| Crystal | Space group | Case | Functional | Remark | Result |
|---|---|---|---|---|---|
| PbNbO3 | Pm-3m | - | AM05 | - | cell volume per atom 13.4 Å³/atom |
| Ti4RuNi3Si4 | Pm | - | DFT-PBEsol | - | cell volume per atom 13.2 Å³/atom |
| europium monotelluride (EuTe) | Fm-3m | ε_[111] = -2%, uniaxial | DFT-PBEsol | doubtful | N(E) within ~0.2 eV of E_F 0.730 states/eV per atom; spin polarization near the Fermi level 83.23 % |
| Mn2AlAs3 | P-6m2 | at a pressure of 6 GPa | DFT-PBE | doubtful: the run may have ended in a false, metastable or unconverged electronic or spin state | N(E) within ~0.2 eV of E_F 0.823 states/eV per atom; spin polarization near the Fermi level -40.31 %; maximum local spin moment 2.482 μ_B |
| As2Se3 | - | sheet | GLLB-SC | - | theoretical bandgap 1.37 eV |
| GeHf5N8 | Pm | - | DFT-PBE | doubtful | hole conductivity effective mass (directional harmonic mean) 1.658 m₀ |
| Fe2CoPd3Ni2 | Pmmm | - | EAM (force field) | - | shear modulus (VRH average) 50.09 GPa; Young's modulus (Voigt–Reuss–Hill average) 136.1 GPa |
| 2H-tungsten(IV) sulfide | P6_3/mmc | - | LAK | - | electron effective mass 0.54 m₀ |
| Ru2Nb3N5 | R-3m | at a pressure of 6 GPa | DFT-PBE | - | lattice parameter along the a axis 3.192 angstrom; length of lattice vector c 34.71 angstrom; calculated density 8.959 g cm⁻³; ⟨d_NN⟩ 2.145 angstrom; minimum first-shell distance around N 2.075 angstrom; maximum distance from N to its first-shell neighbors 2.232 angstrom |
| Si3H | - | atomically thin sheet, biaxial in-plane strain ε = -2% | DFT (LDA) | - | IP 4.50 eV |
| Ta3NbS7Se | P3m1 | -3% (0001) biaxial strain | DFT (LDA) | doubtful | N(E) within ~0.4 eV of E_F 0.639 states/eV per atom |
| NbReS2Se2 | P-6m2 | - | DFT (LDA) | - | cell volume per atom 18.6 Å³/atom |